Calculated properties

[DFT-r2SCAN] non-crystalline In-Zn oxide of metal composition In:Zn = 5:1, O atom (bonded to 4 In; 2.69 Å from the defect) at interstitial H (charge -1; as H on metal; nearest metals In at 1.9 Å, In at 2.0 Å, In at 2.2 Å, In at 3.2 Å and Zn at 3.3 Å) (remark: not checked against measurements; a learned potential made the glass; usually not the lowest form at this charge; without the cell's charged background, about 0.2 eV higher per unit of positive charge; with the core hole its sign may differ): O 1s XPS binding energy shift (initial-state approximation) referenced to the mean of all O sites in the defect-free film = 0.22 eV, ΔE_B(O 1s, initial state) with respect to the same site in the defect-free cell = -0.22 eV
[scalar-relativistic r2SCAN] He–Be pair (neutral atoms, isolated), lowest state found, φ defined by V(r) = (Z_1Z_2e²/4πε_0r)φ(r) (remark: not checked against measurements): screening function at an interatomic distance of 1.2 Å = 0.0272, screening function at an interatomic distance of 1.3 Å = 0.0238, screening function at an interatomic distance of 1.4 Å = 0.0212, screening function at an interatomic distance of 1.5 Å = 0.0190, screening function at an interatomic distance of 1.6 Å = 0.0170, screening function at an interatomic distance of 1.8 Å = 0.0131
[DFT-r2SCAN] amorphous In-Ga-Zn oxide (In:Ga:Zn = 2:1:1), O atom (bonded to 3 In and 1 Zn at 1.96 to 2.32 Å), defect-free, quenched sample 6 (remark: such values missed their lab check; a learned potential made the glass): ¹⁷O C_Q = 2.29 MHz, electric field gradient asymmetry parameter = 0.57
[LAK on r2SCAN geometries] amorphous In-Ga-Zn-O (In:Ga:Zn = 1:3:6), O atom (bonded to 1 Ga and 3 Zn at 1.92 to 2.05 Å), defect-free, melt-quenched sample 1 (remark: such values missed their lab check; a learned potential made the glass; the sign means little, as η is near 1): ¹⁷O C_Q = 1.73 MHz
[r2SCAN-D4//ωB97X-D3(BJ)] process CBrI3(g) + e⁻ → CBrI2(g) + I⁺(g) + 2e⁻: thermochemical threshold E_th(0 K) = 11.75 eV
[HSE06-D3(BJ)//r2SCAN+rVV10] α-cristobalite SiO2(101) with 4.9 single silanols per nm², reaction O-H* + Si(nPr)(OMe)3 → O-Si(OMe)3* + C3H8 (first ligand exchange), 1.63 nm² cell (remark: r2SCAN+rVV10 missed its lab check on barriers; a higher saddle may lie on the way): activation barrier relative to the adsorbed state = 2.14 eV, ΔE‡ measured from the infinitely separated reactants = 0.95 eV, reverse reaction barrier relative to the adsorbed product state = 3.04 eV
[r2SCAN ΔSCF] bixbyite In2O3 (space group Ia-3), vanadium (V, which isn't a vacancy) on In's site, charge +2, on the In site with 6 O at 2.13 to 2.23 Å, atom: O with 1 V at 1.80 Å and 3 In at 2.36 to 2.38 Å, 1.8 Å from the defect (remark: such values missed their lab check): ΔE_B(O 1s) relative to the perfect crystal = 1.11 eV, initial-state component of the oxygen 1s XPS chemical shift, referenced to the defect-free host = 1.50 eV, screening contribution to the O 1s binding-energy shift with respect to the pristine crystal = -0.39 eV
[r2SCAN+rVV10//rev-vdW-DF2] the reaction PhEt* → cyclo[C(CHCH3)CHCHCHCHCH]* + H* on Ru(10-11), PhEt: ethylbenzene (remark: not checked against measurements): reaction energy for separately adsorbed reactants and products = -0.69 eV
[rev-vdW-DF2] CH3N(CH2)CHCN(CH2)CH3 adsorbed on Ni-terminated δ-Ni2Si(100) (axes b < a < c) (remark: this method missed its lab check): formation energy relative to CH4(g), NH3(g) and H2(g) = 6.33 eV
[ωB97M-V/SMD//B3LYP-D4] second intermediate in the aqueous cleavage of the Ge-H bond of GeH(SiH3)(OH)-H (a cluster model of SiGe) by F⁻, 3 further explicit waters, etchant at 1 mol/L, associative path; at this point: with the bond broken and a new group on the center: IAO atomic charge at the Ge centre = 1.05 e, IAO charge on the leaving H = -0.52 e, Wiberg bond order (WBO) of the new germanium–fluorine bond = 0.54
[ωB97M-V/SMD//B3LYP-D4] splitting of the Si–O linkage of Si(NH2)(OH)2-OSiH3 (a molecular model of silicon oxynitride) by a molecule of H3PO4 in aqueous media, 3 added explicit waters, c(etchant) = 1 mol/L, along the associative path (remark: this method missed its lab check): Gibbs free energy of the reactant complex relative to the separated reactants at 25 °C = -0.3 kJ/mol, ΔG of the first intermediate (adduct) vs. separated reactants at 25 °C = -35.9 kJ/mol, ΔG of the second intermediate vs. separated reactants (adduct, 25 °C) = 23.7 kJ/mol, Gibbs energy ΔG of the Si–O bond-breaking transition state TS3 at 25 °C referenced to infinitely separated reactants = 31.6 kJ/mol, Gibbs energy ΔG of the post-reactive complex relative to the reactants at infinite separation (25 °C) = 17.7 kJ/mol
[r2SCAN+rVV10] a-Hf2Si2O5N2, reaction Si-O + H2O → Si-OH + H-O of one molecule with one Si-O bond, at one reaction site screened for a low transition-state energy, with a 1.64 Å bond, first shell of attacked Si: 3 O and 1 N, of leaving O: 1 Si and 2 Hf at 90° and 138° from that bond (remark: a learned potential made the glass; other bonds change too): zero-point contribution to the precursor-state energy (referenced to the gas-phase molecule and pristine glass) = 0.13 eV
[DFT-r2SCAN] elemental silicon (Si) (space group #227), interstitial N at the Lomer edge dislocation, Burgers vector 1/2⟨110⟩, line along ⟨110⟩, glide plane (001), core structure: 5/7 ring, one defect per 15.4 Å of line (remark: this method missed its lab check; the crystal between the cell's cores is strongly sheared): defect–dislocation binding energy at midgap E_F, q = -1 at the core and q = 0 in the bulk, positive for attraction = 1.88 eV, dislocation binding energy of the defect with charge +1, positive if attractive = 1.77 eV, dislocation binding energy of the defect with charge -1, positive if attractive = 2.06 eV
[r2SCAN ΔSCF on r2SCAN+rVV10 geometries] bare RuAl(110), F atom (bonded to Ti, and to Al of the surface; one of 2 alike) of intact adsorbed TiF4, coverage 1.00 per nm² (remark: its lab check passed, but had no case like this): F 1s core-level binding energy (CLBE, Fermi-level reference, aligned to one measured peak) = 684.62 eV
[r2SCAN+rVV10] N2/O-terminated TiN(111), O filling the next N layer, one in three O bearing H, molecular adsorption, coverage 1.08 nm⁻² (remark: not checked against measurements; an idealized termination): binding energy to the surface (negative if bound) = -0.19 eV
[r2SCAN+rVV10] MFM capacitor at V = 0 (film: Pca21 Hf0.5Zr0.5O2 (001), both electrodes: W (110)), 8 cation planes thick, ordered alloy, bcc W strained to fit the film, abrupt single-domain model, polarization counted from cubic fluorite, with 1/6 O added for each outermost cation at its top interface, polarized toward the top interface, at the interface that the polarization points away from (remark: not checked against measurements): interlayer spacing between the last cation layer of the film and the first electrode layer = 2.80 Å, vertical buckling in the electrode's terminating layer at the interface = 0.23 Å, QTAIM charge per unit area on the closer half of the electrode = 3.24 e/nm², mean Bader charge q_Bader of the film's outermost O = -1.25 e, maximum O–cation rumpling at the film's termination (positive for O outward) = 1.49 Å